## TaTeS [P21/m, No. 11]
vdW-DF3-opt2 results
energy of formation: -0.7 eV/atom

## ZnRu5Si4 [P4/mmm, No. 123], (001)-oriented surface
RPBE results
remark: on the Ru side of (001), next to Ru
barrier to splitting gaseous N2 in RPBE: 1.14 eV
barrier to splitting adsorbed N2 in RPBE: 1.97 eV
transition-state energy for splitting N2 in RPBE: 1.144 eV
energy of N2's fragments side by side in RPBE: 0.57 eV

## AlGaMn4 [P-1, No. 2]
r2SCAN results
elongation of the equilibrium shape: 1.11
flatness of the equilibrium shape: 1.048
mean surface energy of the equilibrium shape: 1.54 J/m²
formation energy of a 5 nm particle: -0.011 eV per atom
sphericity of the equilibrium shape: 0.92

## Ga5Nb2 [P4/mbm, No. 127]
RPBE results
adsorption energy of H by RPBE: -0.17 eV
adsorption energy of N by RPBE: -0.45 eV
adsorption energy of H less that of N by RPBE: 0.275 eV

## ErSm2Si2 [P4/mbm, No. 127]
r2SCAN results
bulk modulus: 79 GPa

## zinc-blende GeSi, Tl-for-Si substitution
r2SCAN, against HSE06's band edges results
defect's acceptor level, above the valence-band top: 0.21 eV
defect's deepest level, from the nearer band edge: 0.21 eV

## Bi2PtPd [P-3m1, No. 164]
r2SCAN+rVV10 results
shear modulus: 29 GPa
Young's modulus: 81 GPa

## layered TiLiO2 [R-3m, No. 166], (0001)-oriented surface
r2SCAN results
surface energy: 1.1 J/m2

## α2-GaTi3
r2SCAN results
density: 5.48 g/cm³
energy above competing phases: -1 meV/atom
cohesive energy: 4.57 eV/atom
states at Fermi level: 0.60 per eV per atom

## Ti2HfN4 [Cmcm, No. 63]
PBEsol results
energy of formation: -1.6 eV/atom

## VTiC2 [R-3m, No. 166], neutral C monovacancy
r2SCAN with the RPA's correction results
energy of a vacancy of C with the RPA's correction: 0.13 eV

## InBiO4 [P2/c, No. 13]
r2SCAN+rVV10 results
density: 8.28 g/cm³
energy above competing phases: 21 meV/atom
cohesive energy: 4.10 eV/atom